First-principles data

According to MACE-MPA-0 (machine-learned potential), Cr3Fe3N2 in P312 (2 + 2 superlattice) has a VRH shear modulus G of 90.08 GPa, a Young's modulus E in the Hill approximation of 227.9 GPa, a ν_VRH of 0.265, an isotropic aggregate VP of 6.216 km/s, a transverse wave speed cT in a polycrystalline solid of 3.514 km/s and a θD^el of 540.0 K.
At the LAK level, orthorhombic AgSbSe in Pnma, No. 62 (remark: doubtful: it includes the strain energy of another functional's geometry) shows a formation energy from the elements of -0.2 eV/atom.
According to MACE-MPA-0 (machine-learned potential), tetragonal Ni₂CuAuSn₈ in P4/mmm, No. 123 (2 + 2 superlattice) has a volume of 23 Å^3/atom.
At the PBE0 level, CaMgTaN3 in C2 shows a calculated electronic band gap of 3.2 eV.
At the PBEsol level, tetragonal CaYSeS in P4/mmm, No. 123 (3 + 3 superlattice) shows a formation energy from the elements of -2.0 eV/atom.
According to optB88-vdW, tetragonal NiPtZn₆ in P4/mmm, No. 123 (1 + 1 superlattice) has an electronic DOS in a window of about ±0.4 eV centered on the Fermi energy of 0.277 states/eV per atom.
According to HSE06, tetragonal ordered InSe₀.₅S₀.₅ in P4/mmm, No. 123 (1 + 1 superlattice) has a volume of 24 Å^3/atom.
At the PET-OMAD-S (machine-learned potential) level, tetragonal CsRbCd₂Sb₂ in P4mm, No. 99 shows a formation energy from the elements of -0.4 eV/atom.